Computed values

r2SCAN predicts that Tl3SeF in P21/m has a mh* (harmonic average over directions) of 0.554 m_e. PBEsol predicts that a (10-11) slab of Mn2Te3 in P63/mcm (4.0 Å slab) has a magnetic moment of 1.28 μB/atom. PBEsol predicts that Sc3Zn4Si2 in P31m has a density of states N(E) averaged over approximately EF ± 0.4 eV of 0.364 states/eV per atom. WC gives a neutral vanadium interstitial in BaInVF6 in P3m1 (vs. pure elements, 27 atoms/cell) (remark: doubtful: it includes the strain energy of another functional's geometry) an energy of formation of 1.47 eV. r2SCAN predicts that the point defect Br_Cl (next to 3 K, 1 Rb and 2 Tl) in RbK2TlCl4 in P2/m (1-in-16 replacement) has a computed widest band gap in the vicinity of the Fermi level of 4.518 eV and a computed energy of the lowest unoccupied state relative to the highest occupied state of 4.518 eV. HISS predicts that a (100) slab of Zr2PtGa2 in P4/mbm (13.0 Å slab) (remark: doubtful: it includes the strain energy of another functional's geometry) has a surface energy γ of 2.23 J m-2. HSE06 gives the point defect Sb_Cu in Ba2CuZnO4 in P4/mmm (1-in-4 replacement) a density of states N(E) averaged over approximately EF ± 0.4 eV of 0.215 states/eV per atom. r2SCAN predicts that the point defect Sc_Y^0 (site 2 of 2) in Y3Sc4N7 in R-3m (vs. pure elements, 42 atoms/cell) has an energy of formation of -0.44 eV. optB86b-vdW gives a 2D sheet of Bi2S2Te in R-3m (3 monolayers) an ionisation energy of 6.32 eV. optPBE-vdW predicts that the point defect B_i^0 in Fe2Pt3Ni3 in Pmmm (vs. pure elements, 32 atoms/cell) (remark: doubtful: it includes the strain energy of another functional's geometry) has an energy of formation of 0.82 eV. HSE06 gives a (110) slab of CoPtNi3Al3 in P4mm (10.0 Å slab) an E_vac − EF of 4.87 eV. PBEsol+DMFT gives the point defect V_Hf^0 (site 2 of 2) in Hf4Nb2C3N3 in P2/m (24-atom supercell) a largest persistent d-electron local moment in the paramagnet of 0.069 μB and an instantaneous d-shell moment (maximum over sites) of 1.637 μB. r²SCAN+rVV10 predicts that a sheet of BiTe2 in C2/m (3 layers) has a computed bandgap of 0.68 eV. PBEsol predicts that W2Si in I4/mcm has a density of states N(E) averaged over approximately EF ± 0.4 eV of 0.586 states/eV per atom. HSE06 predicts that the (11-20) surface of CaAuSb in P63mc (7.0 Å film) has a computed bandgap of 0.56 eV. mBEEF gives PtTe in P42/mmc a density of states N(E) averaged over approximately EF ± 0.2 eV of 0.124 states/eV per atom. WC gives the point defect Mg_Ca in SrCaAuN in P21/m (1-in-8 replacement) a computed energy of the lowest unoccupied state relative to the highest occupied state of 0.000 eV. r2SCAN gives a (0001) slab of ZrCu3 in P63/mmc (6.3 Å slab) a mean nearest-neighbor separation of 2.570 Å, an extent of the slab's atomic coordinates along the surface normal of 4.122 Å and a smallest interatomic separation of 2.522 Å. optB88-vdW gives the (10-11) surface of BaCa2P2 in P-3m1 (14.5 Å film) (remark: doubtful: it includes the strain energy of another functional's geometry) a surface energy γ of 0.60 J m-2. vdW-DF2 predicts that Sc4Al4SO11 in P1 (widely separated impurity pair) (remark: doubtful: it includes the strain energy of another functional's geometry) has a pair interaction energy (negative = attractive) of -0.412 eV. PBEsol gives a (100) slab of Ni3Si in I4/mmm (7.0 Å slab) an E_vac − EF of 4.86 eV. HSE12 gives the point defect Ti_Si in Zn2SiO4-II (1-in-4 replacement) a computed widest band gap in the vicinity of the Fermi level of 5.317 eV and a computed energy of the lowest unoccupied state relative to the highest occupied state of 5.317 eV. In experiments on undoped Zn2SiO4 (willemite, R-3), the band gap is 5.4 eV. r²SCAN+rVV10 gives a (010) slab of V2FePt3 in Cmmm (5.7 Å slab) (remark: not the ground state) a density of states N(E) averaged over approximately EF ± 0.2 eV of 0.897 states/eV per atom, a degree of spin polarisation around EF of 9.29 % and a maximum spin magnetic moment on a single atom of 2.973 μB. LDA predicts that U2Ni2Sn in P4/mbm has a magnetic moment of 0.28 μB/atom. HSE06 predicts that the point defect Te_Se (next to 1 Cu and 1 Nb) in KCu2NbSe4 in Pm (1-in-16 replacement) has a lattice constant a of 5.750 Å, a unit-cell edge length b of 7.823 Å, a unit cell dimension c of 10.18 Å, an average of the 2 shortest interatomic distances from the doping site of 2.612 Å and a volume change per atom of 1.400 %. sX-LDA predicts that a (010) slab of MnSbS2Cl in Pnma (5.7 Å slab) (remark: not the ground state) has a computed bandgap of 1.45 eV. MACE-MPA-0 (machine-learned potential) gives a neutral La interstitial in La3Ru2Zn9 in C2/m (28-atom cell, from the pure elements) an energy of formation of 1.42 eV. r²SCAN-L predicts that the point defect Si_Ga in GaAl3As2Sb2 in P-4m2 (1-in-4 replacement) (remark: doubtful: it includes the strain energy of another functional's geometry) has a ΔE_sub of 1.67 eV. PBEsol gives the point defect V_Se^0 in a sheet of ZrTiSe2Te2 (36-atom supercell) an E_vac − EF of 4.91 eV. r²SCAN+SOC predicts that the point defect P_i^0 in Y8Ge3PS4 in R-3m (32-atom supercell) has a density of states N(E) averaged over approximately EF ± 0.4 eV of 0.228 states/eV per atom. PBEsol predicts that a (11-20) slab of BaCaZn2Sn2 in P-3m1 (4.7 Å slab) has a mean nearest-neighbor separation of 2.851 Å, an extent of the slab's atomic coordinates along the surface normal of 3.378 Å and a smallest interatomic separation of 2.675 Å. HISS gives a (101) slab of Cu2CoBr4 in I-42m (4.9 Å slab) a CBM depth below vacuum of 3.34 eV.